Computed values

compound & symmetry & case & measured & method & remark & EA [eV] \\
\hline
YScN2 & I41/amd & (110) surface, 6.6 Å film & - & DFT (r2SCAN) & - & 1.72 \\
Ba2Cu2Cd2S5 & C2/m & (100) surface, 13.2 Å film & - & r2SCAN+SOC & - & 2.30 \\
K2OsO2Cl4 & I4/mmm & (101) surface, 5.4 Å film & - & DFT-PBEsol & - & 4.39 \\
BaSrCdAs$_{2}$(100) & Cmc2$_{1}$ & 9.0 Å film & - & DFT (r2SCAN) & - & 2.81 \\
Y$_{2}$ScAlO$_{6}$(11-20) & R-3 & 5.5 Å film & - & hybrid DFT (HSE06) & - & 1.97 \\
K2W2O7 & P21/c & (010) surface, 13.7 Å film & - & HSE12s & - & 2.83 \\
Cs$_{2}$TlSb(010) & P2$_{1}$/m & 4.7 Å film & - & hybrid DFT (HSE06) & - & 1.43 \\
LaRhNP & P4/nmm & (100) surface, 3.9 Å film & - & mBEEF & - & 2.91 \\
AlBP2 & Pmn21 & (100) surface, 12.1 Å film & - & HISS & - & 3.59 \\
Mg$_{2}$HgZnS$_{4}$(100) & I-42m & 11.3 Å film & - & DFT (r2SCAN) & - & 3.86 \\
ZrSn$_{4}$S$_{10}$ & C2/m & ultrathin sheet, 1 layer & - & DFT (LDA) & - & 5.96 \\
ordered Sn$_{0.5}$Ge$_{0.5}$O$_{2}$(100) & Pmmm & 7.6 Å film & - & DFT (r2SCAN) & - & 5.85 \\
zinc telluride(110) & - & 12.8 Å film & ZnTe (F-43m): electron affinity 3.5 eV (approximate value) & HSE06@PBE & - & 3.18 \\
RuSbAs(110) & P2$_{1}$/c & 12.4 Å film & - & DFT (r2SCAN) & - & 4.68 \\
ordered In$_{0.5}$Ga$_{0.5}$F$_{3}$(11-20) & R-3 & 10.3 Å film & - & HISS & - & 5.41 \\
Sn3GeS4Se4 & - & neutral Se vacancy (site 1 of 4) in a sheet, 36-atom cell & - & vdW-DF-C09 & - & 5.25 \\
Al2NP & R3m & (11-20) surface, 6.9 Å film & - & hybrid DFT (HSE06) & - & 3.51 \\
CaMnF$_{6}$(010) & C2/m & 8.6 Å film & - & DFT (LDA) & - & 6.68 \\
In$_{2}$GaTeSe$_{2}$ & - & neutral Ga vacancy (VGa) (next to 1 In, 2 Se and 1 Te) in a sheet, 36-atom cell & - & HSEsol & doubtful & 5.72 \\
CdSn2S3 & Imm2 & sheet, 1 layer & - & hybrid DFT (HSE06) & - & 3.10 \\
BaCaZnP$_{2}$(100) & Cmc2$_{1}$ & 8.3 Å film & - & r2SCAN+rVV10 & - & 2.42 \\
pyrite-type GeN$_{2}$(001) & - & 4.7 Å film & - & hybrid DFT (HSE06) & - & 3.31 \\
PbSnSSe(10-10) & R-3m & 3.6 Å film & - & WC & - & 3.77 \\
Na$_{2}$UO$_{3}$(010) & C2/m & 10.2 Å film & - & hybrid DFT (HSE06) & - & 1.66 \\
Y2ScInN4 & Pmm2 & (110) surface, 8.4 Å film & - & DFT-PBEsol & - & 3.20 \\
LaPtSbO6 & P312 & (11-20) surface, 7.9 Å film & - & hybrid DFT (HSE06) & - & 4.58 \\
UPAs(100) & P4/nmm & 3.8 Å film & - & hybrid DFT (HSE06) & doubtful: a missing or small moment may come from starting with too little spin, or none & 4.76 \\
thallium periodate(100) & I4$_{1}$/a & 8.8 Å film & - & r2SCAN+SOC & - & 4.99 \\
GaTaO4 & C2/m & (001) surface, 19.1 Å film & - & r2SCAN+rVV10 & - & 3.05 \\
K$_{2}$HSBr(010) & P2$_{1}$/m & 14.4 Å film & - & r2SCAN+D4 & - & 1.29 \\
Mg$_{2}$VBr$_{6}$ & C2/m & ultrathin sheet, 1 layer & - & HSE06+D3(BJ) & - & 2.26 \\
CdAt$_{2}$ & - & neutral At-on-Cd antisite defect (AtCd) in a sheet, 36-atom cell & - & DFT-PBEsol & - & 4.81 \\